Simulation summary

revTPSS predicts that a two-dimensional structure of ZrSSe has a VBM depth below vacuum of 6.0 eV.
r2SCAN gives Hf3Ge2(100) surface (space group P4/mbm) (7.1 Å thick film) a work function of 3.9 eV.